{"formula": "Hg3Te2Br2", "sg": "I2_13, no. 199", "xc": "r2SCAN+rVV10", "incompressibility [GPa]": 23}
{"formula": "SrCu2GeS4", "sg": "I-42m", "case": "(001) surface", "xc": "r2SCAN+rVV10", "E_surf [J/m2]": 0.5}
{"formula": "CuNi40IrTe32 (001) surface", "sg": "Pm, no. 6", "xc": "r2SCAN", "E_surf [J/m2]": 0.1}
{"formula": "BiICl4 (041) surface", "sg": "C2/c, no. 15", "xc": "r2SCAN+D4", "E_surf [J/m2]": 0.1}
{"formula": "perovskite CsCdF3", "xc": "DD-RSH-CAM with spin-orbit coupling", "computed electronic band gap [eV]": 8.9}
{"formula": "CrTa12O33", "sg": "C2", "case": "(10-1) surface, no spin", "xc": "r2SCAN", "E_surf [J/m2]": 1.0}
{"formula": "GdHO", "sg": "F-43m", "xc": "r2SCAN", "formation energy [eV/atom]": -2.4}
{"formula": "Dy2Ir3Ga9", "sg": "Cmcm, no. 63", "xc": "r2SCAN", "formation energy [eV/atom]": -0.7}
{"formula": "Hg2SnSiP4", "sg": "I-4, no. 82", "xc": "r2SCAN", "formation energy [eV/atom]": -0.1}
{"formula": "Ta3Co2Hg2", "sg": "I4/mmm, no. 139", "xc": "r2SCAN", "formation energy [eV/atom]": 0.1}
{"formula": "LiCa2YMg2S6", "sg": "C2/m, no. 12", "xc": "r2SCAN+rVV10", "formation energy [eV/atom]": -2.1}
{"formula": "Ru2AlSi2 (110) surface", "sg": "P4/mmm, no. 123", "xc": "r2SCAN", "E_surf [J/m2]": 2.2}
{"formula": "Ba2SbBr (10-17) surface", "sg": "R-3m, no. 166", "xc": "r2SCAN", "E_surf [J/m2]": 0.3}
{"formula": "Rb3BO3", "sg": "R-3c, no. 167", "xc": "r2SCAN", "mass per unit volume [g/cm^3]": 3.69, "energy above the convex hull of competing phases [meV atom⁻¹]": 35, "cohesive energy Ec [eV/atom]": 4.43}
{"formula": "Fe2SiO4", "sg": "Pnma, no. 62", "xc": "HSE06", "formation energy [eV/atom]": -2.2, "measured": "formation enthalpy -1479.9 kJ/mol (fayalite, 298 K)"}
{"formula": "MgCd2O3", "sg": "Cmc21", "xc": "the study of doping limits (r2SCAN, against HSE06's band edges)", "upper limit of the Fermi level under n-type doping, measured down from the CBM [eV]": -1.91, "p-type doping limit above the VBM [eV]": 0.50, "minimum of the electron and hole doping limits [eV]": -1.91}
{"formula": "Ni4H3", "sg": "I4/mmm, no. 139", "xc": "r2SCAN", "remark": "the magnetic order is undecided", "net magnetization [Bohr magnetons per atom]": 0.0}
{"formula": "CdAs2", "sg": "I4_122, no. 98", "xc": "r2SCAN+rVV10", "formation energy E_f of the most favorable swap defect between two different elements [eV]": 2.37}
{"formula": "Ta2FeOsAl2 (111) surface", "sg": "Cmcm, no. 63", "xc": "r2SCAN", "E_surf [J/m2]": 2.6}
{"formula": "TaFeP", "sg": "Pnma, no. 62", "xc": "r2SCAN+rVV10", "mass per unit volume [g/cm^3]": 12.00, "energy above the convex hull of competing phases [meV atom⁻¹]": -68, "cohesive energy Ec [eV/atom]": 6.37, "density of states at the Fermi energy [per eV per atom]": 0.23}
{"formula": "Hf2TaGe2 (221) surface", "sg": "P4/mbm, no. 127", "xc": "r2SCAN", "workfunction [eV]": 4.1}
{"formula": "CsAg2VSeS3", "sg": "Ama2, no. 40", "xc": "r2SCAN+rVV10", "shear modulus G [GPa]": 5, "elastic modulus [GPa]": 13}
{"formula": "Sb8Te (01-13) surface", "sg": "P-3m1, no. 164", "xc": "r2SCAN+D4", "workfunction [eV]": 4.3}
{"formula": "In14Ga13As2P27", "sg": "R3, no. 146", "xc": "r2SCANh", "volume per atom [Å3/atom]": 23}